Task: estimate the HISS result for YMnFeGe2 (I-4m2) (+0.75% biaxial strain in the (001) plane).
Answer: theoretical band gap 0.00 eV

Q: What does DFT (r2SCAN) give for Cu2ZnSnS2Se2 (C2)?
A: The theoretical band gap is 0.15 eV.

Q: What does GW (G0W0@r2SCAN) give for TaNb3O8F4 (Pmm2)?
A: The theoretical band gap is 3.54 eV.

Q: What does HSE12s give for L12 TiPd3 (-2.4% strain applied along the [111] axis)?
A: The theoretical band gap is 0.00 eV.

Task: estimate the TASK result for Np2Rh2Sn (P4/mbm).
Answer: theoretical band gap 0.00 eV

Q: What does MS1 give for hexagonal MgAl2P2 (P6_3/mmc) (lattice fixed to that of MgIn2P2)?
A: The theoretical band gap is 0.20 eV.

Q: What does DFT (r2SCAN) give for Zr3TiCo4Ge4 (Pm) (+1.6% uniaxial strain along [100])?
A: The theoretical band gap is 0.00 eV.

Task: estimate the DFT (r2SCAN) result for orthorhombic IrNi6Cu5 (Immm).
Answer: theoretical band gap 0.00 eV

Q: What does OFR2 give for cubic CaMnF6 (Fm-3m)?
A: The theoretical band gap is 2.84 eV.

Q: What does HSE06+D3(BJ) give for 1T-NbSe2?
A: The theoretical band gap is 0.00 eV.
Experimentally, NbSe2 (2H, P63/mmc) has a band gap of 0 eV (a metal, no gap).

Q: What does hybrid DFT (HSE06) give for rh-In2O3 (applied [1-100]–[11-20] shear of +6.75%)?
A: The theoretical band gap is 2.67 eV.
As measured, unstrained In2O3 (corundum type, R-3c) has a band gap of 3.0 eV (approximate).

Task: estimate the SOGGA11-X result for trigonal Rb3ClBr2 (P-3m1).
Answer: theoretical band gap 6.78 eV

Task: estimate the PBEsol+DMFT result for TaCr2 (Fd-3m).
Answer: theoretical band gap 0.00 eV

Task: estimate the MS2 result for tetragonal Pb4SnSe3Te2 (I4mm) ((001) in-plane biaxial strain of -1%).
Answer: theoretical band gap 0.41 eV

Task: estimate the LAK result for tetragonal LiNbPt2 (P4/mmm).
Answer: theoretical band gap 0.00 eV

Q: What does hybrid DFT (HSE06) give for Ga4Sb3As7 (R3) (on the lattice of Ga4Al3As7)?
A: The theoretical band gap is 0.00 eV.

Q: What does AM05 give for B2 VRu?
A: The theoretical band gap is 0.00 eV.
Experiment gives it a band gap of 0 eV (CsCl type, a metal, no gap).

Q: What does hybrid DFT (HSE06) give for tetragonal Sc4Au3Zn (P4/mmm)?
A: The theoretical band gap is 0.00 eV.

Q: What does HSE12 give for trigonal MgV2O6 (P-31m)?
A: The theoretical band gap is 3.42 eV.

Q: What does TASK give for LiNbO3-type ZnGeO3 (R3c) (-2.4% biaxial strain in the (11-20) plane, other dimensions held)?
A: The theoretical band gap is 3.64 eV.

Task: estimate the TASK result for YZnPSe (R-3m) (on the lattice of YZnPS).
Answer: theoretical band gap 1.36 eV

Task: estimate the DFT (PBEsol) result for MgZnPbTiO6 (R3) (on the lattice of MgZnPbMnO6).
Answer: theoretical band gap 1.81 eV

Task: estimate the DFT (r2SCAN) result for YCrNi6 (P4/mmm).
Answer: theoretical band gap 0.00 eV

Task: estimate the hybrid DFT (HSE06) result for Mn7Ge (Fm-3m).
Answer: theoretical band gap 0.00 eV